Simulation summary

formula & space group & system & theory & density of states within about 0.4 eV of the Fermi energy [states/eV per atom] \\
\hline
HfN₄TiZr₂ & Pmm2, #25 & Bi-for-Zr substitution (Bi_{Zr}) (site 2 of 2), 12.5% Bi-doped & DFT-PBE & 0.351 \\